{"formula": "clean surface of InGaZnO4 in the amorphous phase", "case": "surface Zn atom (bonded to 3 O, and to N of the adsorbate; 1.5 Å below the adsorbate-free surface's top heavy atom) beside intact adsorbed SiH3(NMe2), 0.86 nm⁻² coverage", "xc": "r2SCAN on r2SCAN+rVV10 geometries", "remark": "one small patch, and a learned potential made the glass; at best metastable, as a reacted form is lower", "net Bader charge of the zinc atom in the ground state [e]": 1.25, "Bader charge of Zn with the core hole (hole charge included) [e]": 1.83}
{"formula": "hydroxylated (0001) surface of wurtzite ZnO with 5.6 bridging OH groups per nm²", "case": "surface Zn atom (bonded to 3 O, and to N of the adsorbate; 1.1 Å below the adsorbate-free surface's top heavy atom) beside the adsorbed product of the step OH* + aniline → NHPh* + H2O, 0.92 nm⁻² coverage", "xc": "r2SCAN on r2SCAN+rVV10 geometries", "remark": "the slab has an unscreened polarization field; the product may have lower forms", "net Bader charge of the zinc atom in the ground state [e]": 1.26, "Bader charge of Zn with the core hole (hole charge included) [e]": 1.84}